1. β-Si₃N₄(0001) slab terminated by 6.0 NH₂ and 6.0 NH per square nanometer of surface, N atom (in a molecule with no bond to the surface; bonded to 2 C and Si; accepting an H bond from N; one of 3 alike) of intact adsorbed SiH(NMe2)3, coverage 0.67 per nm²: r2SCAN on r2SCAN+rVV10 geometries Bader atomic charge q(N) in the electronic ground state -1.56 e, N Bader charge (core-hole state, incl. hole charge) -1.33 e, Bader electrons gained by the adsorbate upon core-hole creation (overestimates the charge transfer) 0.07
2. bare GaN(10-10), surface N atom (bonded to 3 Ga, and to S of the adsorbate; 0.1 Å above the adsorbate-free surface's top heavy atom) beside reacted SF6 (split into F3S (on N), F (on N) and 2 × F (on Ga)), coverage 1.01 per nm²: r2SCAN on r2SCAN+rVV10 geometries (remark: other products may be lower) Bader atomic charge q(N) in the electronic ground state -1.43 e, N Bader charge (core-hole state, incl. hole charge) -1.24 e